Calculated properties

Calculations on vacancy-mediated Co diffusion in AuAl2 [Fm-3m, #225] (on Al's site, paired with a vacancy of Al) with optB86b-vdW on r2SCAN geometries (remark: not checked against measurements; activation energies built on it missed their lab check) yield a migration barrier (in all three dimensions) of 1.23 eV and a top of the highest hop in which the guest moves (above the lowest guest-vacancy pair) of 1.23 eV. With r2SCAN, we obtain for diffusion of the interstitial C in bulk IrAl (remark: this method missed its lab check) a migration barrier of 0.23 eV.